Computed values

Formula & Case & Method & Shortest interfacial C–Mo bond, adsorbate C to surface Mo [angstrom] & Shortest interfacial H–Mo bond, adsorbate H to surface Mo [angstrom] & Shortest interfacial O–Mo bond, adsorbate O to surface Mo [angstrom] & max. C-H bond length (adsorbate) [angstrom] & C–C bond length in the adsorbate [angstrom] & Intra-adsorbate C–O bond length [angstrom] \\
\hline
CH2CH2OH adsorbed on Mo(110) precovered with 2.9 (CH3)3CN per nm² & 1.75 nm² cell & rev-vdW-DF2 & 2.28 & 2.06 & 2.31 & 1.13 & 1.50 & 1.49 \\